According to r²SCAN+rVV10 with HSE06 band edges, a Ca2GeO4(010) [Pnma]/ZrS3(001) [P21/m] junction has a valence band lineup (Ca2GeO4 measured from ZrS3) of -0.01 eV and a conduction band lineup (Ca2GeO4 measured from ZrS3) of 3.48 eV.
At the r²SCAN with HSE06 band edges level, the InP(001)–Ho interface (remark: this method failed a lab check: a barrier's change between two contacts on one III–V crystal; this method failed a lab check: a barrier's change between two nitrides or other such compounds on Si or Ge; 4f levels left out) shows a φBn of 0.03 eV and a φBp of 1.31 eV.
At the r²SCAN+rVV10 level, Sb(0001) bonded to NbSi2(0001) shows a W_sep of 1.20 J/m^2, a work of adhesion (limited to the metal's work of cohesion) of 0.60 J/m^2, a Young contact angle θY of 0 ° and an interfacial distance of 2.23 Å.
According to r²SCAN+rVV10 with HSE06 band edges, a Sr3V2O8(0001) [R-3m]/PbTe(111) [Fm-3m] junction has a valence band lineup (Sr3V2O8 measured from PbTe) of -3.00 eV.
At the r2SCAN level, substitutional Y on the Mo site at the MoSi2(110)/Si(001) interface (at a coverage of 1.12 × 10¹⁴ atoms cm⁻²) (remark: another sort of site lies lower; an idealized interface; this method failed its lab check) shows a ΔE_seg (MoSi2 bulk → interface) of -2.50 eV and an electron Schottky barrier height shift, doped minus undoped of -0.16 eV.
According to r²SCAN+rVV10, a Pd16S7(110) [I-43m]/Hf(10-11) [P63/mmc] stack has a W_sep of 4.73 J/m^2, a closest atomic contact across the interface of 2.49 Å and a work function difference (Pd16S7 minus Hf) of 0.98 eV.
At the r²SCAN+rVV10 with HSE06 band edges level, the graphite/monolayer InSe junction (remark: this method failed a lab check: a barrier's change between two contacts, against spectra) shows a φBn of 0.391 eV and a φBp of 2.021 eV.
According to r²SCAN+rVV10, a Ga2O3(01-12) [R-3c]/4H SiC(11-20) stack has a W_sep of 3.80 J/m^2, a closest atomic contact across the interface of 1.67 Å and an interface dipole potential of -0.74 eV.
At the r²SCAN+rVV10 level, a ZrSiSe(001) [P4/nmm]/Cu2ZnSiS4(010) [Pmn21] stack (remark: this method failed a lab check: work of separation) shows a W_sep of 0.33 J/m^2.
At the r²SCAN+rVV10 level, a ZnTiO3(0001) [R-3]/Mg4Nb2O9(0001) [P-3c1] stack shows a W_sep of 2.25 J/m^2, a closest atomic contact across the interface of 2.16 Å and an interface dipole potential of 1.07 eV.
At the r²SCAN+rVV10 with HSE06 band edges level, P-4m2 AlInAs2(100) [zincblende (110)] on C2/m MnPS3(001) shows a valence band lineup (AlInAs2 measured from MnPS3) of 1.43 eV and a conduction band lineup (AlInAs2 measured from MnPS3) of -0.16 eV.
According to r²SCAN+rVV10, the TaSe2/monolayer ZrS2 junction has an unrelaxed work of adhesion of 0.258 J/m^2, an interlayer distance of 3.324 Å, a WF of the contact of 5.570 eV and a vacuum level shift on adding the 2D layer of 0.038 eV.
According to r²SCAN+rVV10, a Cu2S(101) [P43212]/SrTiO3(100) [Pm-3m] stack has a W_sep of 0.79 J/m^2, a closest atomic contact across the interface of 1.88 Å and an interface dipole potential of 1.94 eV.
According to r²SCAN with HSE06 band edges, Sr on amorphous HfO2 (remark: a learned potential made the glass; doubtful) has a φBp of 4.67 eV.
At the r²SCAN with HSE06 band edges level, largely disordered AlNi on amorphous ZrO2 with 4.5 O/nm² between them (remark: a learned potential made the glass; doubtful) shows a φBp of 3.957 eV.
At the r²SCAN with HSE06 band edges level, In3Be on a ZrO2 substrate (remark: a learned potential made the glass; doubtful) shows a φBp of 4.123 eV.
According to r²SCAN+rVV10 with HSE06 band edges, F-43m CdSe(110) on Cmc21 Mg2PN3(100) has a valence band lineup (CdSe measured from Mg2PN3) of 0.01 eV and a conduction band lineup (CdSe measured from Mg2PN3) of -3.75 eV.
At the r²SCAN with HSE06 band edges level, PdSn4 on ZnO(0001) (remark: this method failed its lab check) shows a φBn of 0.27 eV and a φBp of 2.23 eV.
According to r²SCAN+rVV10, a LaRu2(111) [Fd-3m]/Ti5Al2C3(0001) [R-3m] stack has a W_sep of 3.00 J/m^2, a closest atomic contact across the interface of 2.56 Å and a work function difference (LaRu2 minus Ti5Al2C3) of -2.05 eV.
According to r²SCAN+rVV10, a Nb6C5(11-1) [C2/m]/Cu3Au(111) [Pm-3m] stack has a W_sep of 3.06 J/m^2, a closest atomic contact across the interface of 1.95 Å and a work function difference (Nb6C5 minus Cu3Au) of -1.48 eV.
According to r²SCAN+rVV10 with HSE06 band edges, a Ba2In2O5(100) [Ima2]/Sr3Ti2O7(001) [I4/mmm] junction has a valence band lineup (Ba2In2O5 measured from Sr3Ti2O7) of 0.89 eV and a conduction band lineup (Ba2In2O5 measured from Sr3Ti2O7) of -0.38 eV.
At the r²SCAN with HSE06 band edges level, the β-Ga2O3(010)–Al interface (remark: this method failed its lab check) shows a φBn of -0.03 eV and a φBp of 4.21 eV.
At the r²SCAN+rVV10 level, a Si2N2O(010) [Cmc21]/Co(10-11) [P63/mmc] stack (remark: an idealized interface; this method failed its lab check) shows an inverse areal capacitance of the interface with ions free to relax of -2.0 m²/F and a ΔEOT in the static (relaxed-ion) limit of -0.7 Å.
At the r²SCAN+rVV10 level, a WC(10-10) [P-6m2]/HgCdTe2(001) [P-4m2] [zincblende (100)] stack (remark: this method failed a lab check: work of separation) shows a W_sep of 0.42 J/m^2.
At the r²SCAN+rVV10 level, a SiS2(010) [Ibam]/ZnSiAs2(100) [I-42d] stack shows a W_sep of 0.21 J/m^2, a closest atomic contact across the interface of 3.28 Å and an interface dipole potential of -0.06 eV.
At the a dielectric-dependent hybrid + spin-orbit coupling level, the interface of YScO3 with Sr0.5Pb0.5Zr0.25Hf0.75O3 on a (001) PrScO3 substrate (remark: this method failed a lab check: barrier for electrons) shows a conduction band lineup (Sr0.5Pb0.5Zr0.25Hf0.75O3 measured from YScO3) of -1.403 eV.
According to r2SCAN, the GaAs(001)–CaBi2 interface has a γ_int of -0.35 J/m^2.
According to r2SCAN, the CdS(0001)–ErS interface has a γ_int of -1.27 J/m^2.
At the r²SCAN+rVV10 with HSE06 band edges level, the Ti3AlN(110) [Pm-3m]/Sc4C3(110) [I-43d] interface (remark: this method failed a lab check: a barrier's change between two metals on one substrate) shows a φBn of 0.44 eV and a φBp of 0.53 eV.
At the r2SCAN level, Cd in place of Al or Ga at the interface of AlN on GaN(0001) (2.85×10¹⁴ per cm²) shows an energy change on moving the impurity from the main interface site to the Ga site in the bulk of GaN of 0.07 eV, an energy on the Ga site in the fifth atomic layer of GaN relative to the main interface site of 0.05 eV, an energy relative to the main interface site (Ga site, third atomic layer of GaN) of 0.02 eV, an energy of the Ga-site substitutional defect in the first atomic layer on the GaN side, relative to the primary interface site of 0.01 eV, a site energy when replacing aluminum in the second atomic layer of AlN, with the main interface site taken as zero of 0.00 eV and an energy change on moving the impurity from the main interface site to the Al site in the bulk of AlN of 0.16 eV.
At the r²SCAN+rVV10 level, Li(110) bonded to NiGe(210) shows an interfacial distance of 1.36 Å.
At the r²SCAN+rVV10 with HSE06 band edges level, a Ba4Ta2O9(10-10) [P63/m]/CsCl(110) [Pm-3m] junction shows a valence band lineup (Ba4Ta2O9 measured from CsCl) of 2.24 eV and a conduction band lineup (Ba4Ta2O9 measured from CsCl) of 1.25 eV.